Computed values

At the PBEsol level, Zr6VCrMn8 (I4/mmm) (remark: doubtful) shows a DOS within ~0.4 eV of EF of 1.057 states/eV per atom, a spin polarisation of the electronic states near the Fermi level of -29.02 %, a shear modulus (VRH average) of 55.30 GPa, a Hill Young's modulus EH of 148.7 GPa, a c11 of 225.8 GPa and a c12 of 147.0 GPa.
At the PBEsol level, NbW2Mo3Co7 (R3m) (-3.6% biaxial strain in the (0001) plane) shows a DOS within ~0.4 eV of EF of 1.189 states/eV per atom, a largest local magnetic moment (spin contribution) of 0.000 Bohr magnetons, a strain-induced change in total energy of 65.24 meV per atom and an average in-plane stress (σxx + σyy)/2 (tensile > 0) of -23.44 GPa.